Simulation summary

At the PET-OMat-S (machine-learned potential) level, trigonal LiTlMoF6 (#149) shows a C44 of 10.61 GPa, a νH of 0.361, a polycrystalline longitudinal elastic wave velocity vl of 2.862 km/s, a transverse sound velocity vt of the polycrystalline aggregate of 1.334 km/s and a Debye temperature from elastic constants of 171.8 K. According to DFT-PBEsol, tetragonal NiAg8 (#139) has a C33 of 152.8 GPa, a C44 of 61.57 GPa, a νH of 0.362, a polycrystalline longitudinal elastic wave velocity vl of 4.090 km/s, a transverse sound velocity vt of the polycrystalline aggregate of 1.904 km/s and a Debye temperature from elastic constants of 253.6 K. According to rMS-RPBEl, cubic TiNiCuAl (#216) (at a pressure of 12 GPa) has a cell volume per atom of 12.2 Å^3/atom. At the DFT-r2SCAN level, tetragonal Y2NiMg (#123) shows a ρ0 × λ (∥ c) of 16.86 10⁻¹⁶ Ω m². At the AM05 level, SnSi3 (Cmcm) (-1.5% biaxial strain in the (100) plane) shows a cell volume per atom of 22.8 Å^3/atom. At the DFT-PBEsol level, tetragonal ordered Sn0.5Ge0.5O2 (#109) shows a cell volume per atom of 10.8 Å^3/atom. According to DFT-r2SCAN, Ga2Al5P4As3 (R3m) (on the lattice of Ga2Al5P4Sb3) has a calculated band-gap energy of 1.22 eV. According to PBE0@PBE, rhombohedral KLaO2 (#166) (at a pressure of 5 GPa) has a calculated lowest direct bandgap of 6.031 eV. According to DFT-HSE06, tetragonal Pd5Ag2Cu (#139) has a calculated band-gap energy of 0.00 eV. At the DFT-PBEsol level, rhombohedral CuSiAsS (#160) shows an enthalpy of formation of -0.30 eV/atom. At the DFT-HSE06 level, hexagonal Zr3C2P (#194) (remark: without LO-TO splitting) shows a highest Γ-point phonon frequency of 606 cm^-1. At the DFT (LDA) level, trigonal Ta2WSiC4 (#156) ((0001) in-plane biaxial strain of +1.6%) shows a cell volume per atom of 12.8 Å^3/atom.